First-principles data

Within r²SCAN+rVV10, Pb3ZrO5 (Pca2_1, No. 29) is found to have a density of 8.37 g/cm³, an energy above competing phases of 34 meV/atom and a cohesive energy of 5.36 eV/atom.